Calculated properties

- Cu2GaBSe4 in I-4: DFT-r2SCAN lattice thermal conductivity along a at 300 K by the Boltzmann equation in r2SCAN 5.17 W/(m K), lattice thermal conductivity along b at 300 K by the Boltzmann equation in r2SCAN 5.17 W/(m K), lattice thermal conductivity along c at 300 K by the Boltzmann equation in r2SCAN 5.65 W/(m K), free path beyond which half of the heat is carried at 300 K by the Boltzmann equation in r2SCAN 117.0 nm, mean lattice thermal conductivity with one isotope of each element at 300 K by the Boltzmann equation in r2SCAN 5.42 W/(m K), share of the heat-carrying phonons' scattering that is by four-phonon collisions at 300 K by the Boltzmann equation in r2SCAN 9.0 %
- Gd3AlO in Pm-3m: r²SCAN+rVV10 (remark: without scattering by electrons or spins; metallic, and in good metals electrons carry most of the heat; the lattice part leaves out scattering by electrons, so may be too high) lattice thermal conductivity along a at 300 K by the Boltzmann equation in r2SCAN 7.97 W/(m K), lattice thermal conductivity along b at 300 K by the Boltzmann equation in r2SCAN 7.97 W/(m K), lattice thermal conductivity along c at 300 K by the Boltzmann equation in r2SCAN 7.97 W/(m K), mean lattice thermal conductivity with one isotope of each element at 300 K by the Boltzmann equation in r2SCAN 8.17 W/(m K), lattice thermal conductivity in its best direction at 300 K by the Boltzmann equation in r2SCAN 7.97 W/(m K)
- BaCdO2 in Pnma: DFT-r2SCAN lattice thermal conductivity along a at 300 K by the Boltzmann equation in r2SCAN 3.48 W/(m K), lattice thermal conductivity along b at 300 K by the Boltzmann equation in r2SCAN 4.01 W/(m K), lattice thermal conductivity along c at 300 K by the Boltzmann equation in r2SCAN 3.48 W/(m K), free path beyond which half of the heat is carried at 300 K by the Boltzmann equation in r2SCAN 22.2 nm, mean lattice thermal conductivity with one isotope of each element at 300 K by the Boltzmann equation in r2SCAN 3.68 W/(m K), share of the heat-carrying phonons' scattering that is by four-phonon collisions at 300 K by the Boltzmann equation in r2SCAN 6.6 %
- Y3AlS6 in Cmc21: DFT-r2SCAN lattice thermal conductivity along a at 300 K by the Boltzmann equation in r2SCAN 3.71 W/(m K), lattice thermal conductivity along b at 300 K by the Boltzmann equation in r2SCAN 2.54 W/(m K), lattice thermal conductivity along c at 300 K by the Boltzmann equation in r2SCAN 3.92 W/(m K), free path beyond which half of the heat is carried at 300 K by the Boltzmann equation in r2SCAN 48.6 nm, mean lattice thermal conductivity with one isotope of each element at 300 K by the Boltzmann equation in r2SCAN 3.40 W/(m K), share of the heat-carrying phonons' scattering that is by four-phonon collisions at 300 K by the Boltzmann equation in r2SCAN 4.5 %